First-principles data

According to a photodiode's simulation (drift-diffusion, with HSE06's gap and AMSET on r2SCAN's bands), AlY3O6 [Cmc21] (remark: for evenly absorbed light, since the calculation absorbs none) has a photodiode 3 dB bandwidth of 3.49 GHz and a photocurrent density at saturation of 1869.8 A/cm².
According to a photodiode's simulation (drift-diffusion, with HSE06's gap and AMSET on r2SCAN's bands), PtLaBr [P-3m1] has a photodiode 3 dB bandwidth of 0.20 GHz, a η × f_3dB of 0.20 GHz, a photocurrent density at saturation of 23.5 A/cm² and a quantum efficiency η at λ = 530 nm of 100 %.
According to a photodiode's simulation (drift-diffusion from r2SCAN and HSE06, with an input set by hand), GaDy3O6 [Cmc21] (wavelength: 213, thickness: 1200, diameter: 40, bias: 3, gap: HSE06, bands: semilocal, electron mobility: 50, hole mobility: 2) (remark: with an input set by hand) has a photodiode 3 dB bandwidth of 6.65 GHz, a quantum efficiency η at λ = 213 nm of 99 %, a η × f_3dB of 6.59 GHz and a photocurrent density at saturation of 1305.8 A/cm².
According to a photodiode's simulation (drift-diffusion, with HSE06's gap and AMSET on r2SCAN's bands), ZnBa2Se3 [Pnma] has a photodiode 3 dB bandwidth of 7.51 GHz, a η × f_3dB of 2.57 GHz, a photocurrent density at saturation of 3000.4 A/cm² and a quantum efficiency η at λ = 470 nm of 34 %.
At the a photodiode's simulation (drift-diffusion from r2SCAN+rVV10 and HSE06, with an input set by hand) level, Mg2ZnTe3 [Cc] (wavelength: 355, thickness: 2000, diameter: 80, bias: 5, gap: HSE06, bands: semilocal, hole mobility: 270) (remark: with an input set by hand) shows a photodiode 3 dB bandwidth of 10.37 GHz, a quantum efficiency η at λ = 355 nm of 100 %, a η × f_3dB of 10.37 GHz and a photocurrent density at saturation of 580.0 A/cm².
According to a photodiode's simulation (drift-diffusion, with HSE06's gap and AMSET on r2SCAN's bands), perovskite NaSbO3 [Pnma] has a photodiode 3 dB bandwidth of 8.70 GHz, a η × f_3dB of 8.70 GHz, a photocurrent density at saturation of 858.8 A/cm² and a quantum efficiency η at λ = 193 nm of 100 %.
According to a photodiode's simulation (drift-diffusion, with HSE06's gap and AMSET on r2SCAN's bands), BiRb3O4 [R3c] (wavelength: 295, thickness: 2000, diameter: 50, bias: 3, gap: HSE06, bands: semilocal) has a photodiode 3 dB bandwidth of 0.46 GHz, a quantum efficiency η at λ = 295 nm of 100 %, a η × f_3dB of 0.46 GHz and a photocurrent density at saturation of 21.0 A/cm².
At the a photodiode's simulation (drift-diffusion, with HSE06's gap and AMSET on r2SCAN's bands) level, AgBiOTe [P4/nmm] shows a photodiode 3 dB bandwidth of 2.032 GHz, a η × f_3dB of 2.03 GHz, a photocurrent density at saturation of 3022.0 A/cm² and a quantum efficiency η at λ = 266 nm of 100 %.
According to a photodiode's simulation (drift-diffusion from r2SCAN and HSE06, with an input set by hand), Li2SiO3 [Cmc21] (wavelength: 193, thickness: 2000, diameter: 50, bias: 3, gap: HSE06, bands: semilocal, hole mobility: 1) (remark: with an input set by hand; for evenly absorbed light, since the calculation absorbs none) has a photodiode 3 dB bandwidth of 0.15 GHz and a photocurrent density at saturation of 24.5 A/cm².
According to a photodiode's simulation (drift-diffusion, with HSE06's gap and carriers and r2SCAN+rVV10's spectrum), HgAg2SiTe3Se [Cm] has a photodiode 3 dB bandwidth of 33.92 GHz, a η × f_3dB of 30.59 GHz, a photocurrent density at saturation of 11950.9 A/cm² and a quantum efficiency η at λ = 940 nm of 90 %.
According to a photodiode's simulation (drift-diffusion, with HSE06's gap and AMSET on r2SCAN's bands), GeS2 [I-42d] has a photodiode 3 dB bandwidth of 3.55 GHz, a η × f_3dB of 3.55 GHz, a photocurrent density at saturation of 283.1 A/cm² and a quantum efficiency η at λ = 213 nm of 100 %.
At the a photodiode's simulation (drift-diffusion, with HSE06's gap and AMSET on r2SCAN's bands) level, Hg2CsBr4 [P1] (wavelength: 200, thickness: 2000, diameter: 80, bias: 5, gap: HSE06, bands: semilocal) shows a photodiode 3 dB bandwidth of 0.43 GHz, a quantum efficiency η at λ = 200 nm of 100 %, a η × f_3dB of 0.43 GHz and a photocurrent density at saturation of 34.1 A/cm².